First-principles data

compound; case; theory; remark; min. Ge-H bond distance [Å]; maximum Ge–H bond length [Å]; bond length between adsorbate Ge and surface Si [Å]; bond length between adsorbate Ge and surface Ti [Å]; height above the topmost non-hydrogen atom of the adsorbate-free surface [Å]
bare C54-TiSi2(001); Ge atom (bonded to 4 H, and to 2 Si and 2 Ti of the surface) of intact adsorbed GeH4, coverage 0.64 per nm²; r²SCAN+rVV10; "the thin slab distorts; the surface is metastable, as it has a lower form; partly dissociated, with a bond stretched by over 18%; at best metastable, as a reacted form is lower"; 1.54; 1.80; 2.68; 2.99; 2.0